Hf$_{2}$NbCN$_{2}$ (I4mm), (110)-oriented surface, slab thickness = 9.0 Å | HSE06 | density of states within about 0.2 eV of the Fermi level: 0.243 states/eV per atom
Pd$_{5}$Sn, film with its surfaces parallel to the (110) planes, ~9 Å slab cut parallel to {111} of the cubic parent structure, with Cu occupying the outermost Pd sites | HSEsol | density of states within about 0.2 eV of the Fermi level: 0.264 states/eV per atom
V$_{7}$Pt (I4/mmm), (100)-oriented surface, slab thickness = 8.4 Å | r2SCAN | density of states within about 0.2 eV of the Fermi level: 1.019 states/eV per atom
YScCu (P4/nmm), (100)-oriented surface, slab thickness = 11.1 Å | LDA | density of states within about 0.2 eV of the Fermi level: 1.363 states/eV per atom
Co$_{3}$Ge$_{2}$ (R-3m), (10-11)-oriented surface, slab thickness = 12.5 Å | PBEsol | density of states within about 0.2 eV of the Fermi level: 1.175 states/eV per atom | spin polarisation near the Fermi level: -37.83 % | largest spin moment on one atom: 1.242 μB
ZrNiGe (P4/nmm) | HSE06 | density of states within about 0.2 eV of the Fermi level: 0.322 states/eV per atom
Y$_{5}$GeTe$_{4}$ (I4/m), (001)-oriented surface, slab thickness = 6.0 Å | r2SCAN | density of states within about 0.2 eV of the Fermi level: 0.519 states/eV per atom
Sc$_{3}$PdGe$_{3}$ (C2/m), (100)-oriented surface, slab thickness = 9.5 Å | PBEsol | density of states within about 0.2 eV of the Fermi level: 0.675 states/eV per atom
Zr4RhGe (I422) | rev-vdW-DF2 | density of states within about 0.2 eV of the Fermi level: 0.976 states/eV per atom
Ti$_{3}$Ga (Pm-3m), (111)-oriented surface, slab thickness = 6.9 Å | PBEsol | density of states within about 0.2 eV of the Fermi level: 1.989 states/eV per atom
Y$_{3}$PdIn$_{2}$Al$_{3}$ (P-62m), (10-10)-oriented surface, slab thickness = 18.5 Å | HSE06 | density of states within about 0.2 eV of the Fermi level: 0.394 states/eV per atom
Ni$_{3}$Te$_{2}$Se$_{4}$ (C2/m), (110)-oriented surface, slab thickness = 7.2 Å | LDA | density of states within about 0.2 eV of the Fermi level: 0.648 states/eV per atom